Task: estimate the PET-OMat-S (machine-learned potential) result for the Co₂AgCu (112̄0) surface in R3̄m (7.7 Å film).
Answer: specific surface energy 1.28 J m⁻²

Q: What does HSE give for the K₂SrCd₂O₄ (010) surface in C2/m (3.7 Å film)?
A: The specific surface energy is 0.50 J m⁻².

Q: What does r²SCAN give for the SrAuP (110) surface in P2₁3 (9.3 Å film)?
A: The specific surface energy is 0.59 J m⁻².

Q: What does r²SCAN give for the (101) surface of Mg5Sc4 in I4/mmm (8.4 Å film)?
A: The specific surface energy is 1.26 J m⁻².

Task: estimate the MS0 result for the Pd₂CuAl (100) surface in I4/mmm (10.0 Å film) (remark: doubtful: it includes the strain energy of another functional's geometry).
Answer: specific surface energy 1.80 J m⁻²

Task: estimate the GGA-PBEsol result for the La₃Ir₂PtSn₃ (101̄0) surface in P6̄2m (19.4 Å film).
Answer: specific surface energy 1.21 J m⁻²

Task: estimate the rMS-RPBEl result for the PtSbAs (001) surface in P2₁3 (9.3 Å film) (remark: doubtful: it includes the strain energy of another functional's geometry).
Answer: specific surface energy 0.89 J m⁻²

Task: estimate the PET-OMat-S (machine-learned potential) result for the Sc₄HfPd₅ (101) surface in P4/mmm (12.8 Å film).
Answer: specific surface energy 1.44 J m⁻²

Task: estimate the rev-vdW-DF2 result for the (10-10) surface of KSrSb in P63/mmc (10.0 Å film) (remark: doubtful: it includes the strain energy of another functional's geometry).
Answer: specific surface energy 0.91 J m⁻²

Q: What does MS-PBEl give for the Rh₅Al (110) surface in P4/mmm (7.7 Å film) (remark: doubtful: it includes the strain energy of another functional's geometry)?
A: The specific surface energy is 2.43 J m⁻².

Task: estimate the HSE12s result for the Y₅Cu₄Ga (110) surface in P4/mmm (9.7 Å film) (remark: doubtful: it includes the strain energy of another functional's geometry).
Answer: specific surface energy 1.13 J m⁻²

Q: What does HISS+SOC give for the layered perovskite SRO214 (100) surface in I4/mmm (7.7 Å film) (remark: doubtful: it includes the strain energy of another functional's geometry)?
A: The specific surface energy is 1.10 J m⁻².